Simulation summary

Within PBEsol, cubic GaAuLi₂ in F4̄3m is found to have a calculated band gap of 0.00 eV.